First-principles data

At the r2SCAN+rVV10 level, Sn3Ba (P63/mmc) shows a net moment of 0.00 μB/atom.
According to optB86b-vdW, the (10-1) facet of BiGe3Te4 (Pm) has a surface energy of 0.35 J/m2.
According to r2SCAN+U+rVV10, the (100) surface of CuGa3O5 (C2/m) has a surface energy of 0.85 J/m2.
According to DFT-r2SCAN, the (001) surface of Ba2NiGe2 (P-1) (no spin) has a surface energy of 0.25 J/m2.
At the DFT-HSE06 level, Sr4Ca9Cd4O17 (P4/mmm) shows a calculated band gap of 2.51 eV.
According to DFT-HSE06, CdMgCa3O5 (Cm) has a calculated least direct gap of 4.51 eV.
According to the study of a defect in DD-RSH-CAM (with r2SCAN+rVV10's lattice and size correction), H in an interstitial position (H_i) in AsS2 (P21) has a defect's acceptor level by DD-RSH-CAM, above the valence-band top of 1.27 eV, a defect's deepest level by DD-RSH-CAM, from the nearer band edge of 1.08 eV, an interstitial hydrogen's donor level below the conduction-band bottom, by DD-RSH-CAM of 1.08 eV and a formation energy of interstitial H⁺ at the valence-band top, from H2 gas, by DD-RSH-CAM of 0.04 eV.
At the r2SCAN+rVV10 level, the (101) facet of Sn2CaCs3Br9 (Pnma) shows a surface energy of 0.23 J/m2.
At the optB86b-vdW level, MgCsAs (P4/nmm) shows a volume of 30.2 Å³/atom.
According to r2SCAN+rVV10, BiNaSe2 (Fd-3m) has a volume of 26.3 Å³/atom.
According to DFT-HSE06, Cu2In2SiS6 (Cc) has a calculated least direct gap of 1.81 eV, a calculated band gap with spin-orbit coupling of 1.80 eV, a density of 4.11 g/cm³ and an energy above competing phases of 46 meV/atom. When Cu2In2SiS6 (monoclinic) is measured, the density is 4.2342 g/cm³ (X-ray density).
At the DFT-r2SCAN level, the (211) facet of WHf2Si2 (P4/mbm) shows a surface energy of 2.30 J/m2.
At the DFT-r2SCAN level, Mg9S8Cl14 (P-1) shows an energy of formation of -1.61 eV/atom.
According to r2SCAN+rVV10, H in an interstitial position (H_i) in CsTe4 (P21/c) has a binding energy of one added H atom of -0.84 eV, a volume that one added H atom takes up of 11.5 Å³ and a change of the cell's net moment with one H atom added of 1 μB.
According to DFT-HSE06, Ca2LiICl4 (P-1) has a calculated band gap of 6.13 eV.
According to DFT-r2SCAN, O in an interstitial position (O_i) in Ga2Ca5 (C2/c) has a change of the cell's net moment with one O atom added of 1.62 μB.